* α-cristobalite SiO2(101) surface with 4.9 single silanol groups per nm², band of the antisymmetric C-H stretch of CH3 bonded to Si (6 modes per cell) at the reacting site before the step O-SiMe3* + SiH2(NEt2)2 → O-SiH2(NEt2)* + SiMe3(NEt2) (earlier: SiMe3(NMe2) binds at O-H and loses NMe2 as HNMe2), supercell cross-section 1.6 nm²: rev-vdW-DF2 (remark: not checked against measurements) IR intensity per cell from the dynamic dipole normal to the surface 14 km/mol
* Si(001)-2×1 with all other surface sites capped by H, band of the antisymmetric deformation of CH3 bonded to Si (2 modes per cell) at the reacting site after the step SiH3CH3(g) → SiH3* + CH3* (at the two atoms of one dimer (bare Si and bare Ge)), supercell cross-section 2.4 nm²: r2SCAN+rVV10 (remark: not checked against measurements; the product may have lower forms) IR intensity per cell from the dynamic dipole normal to the surface 0.9 km/mol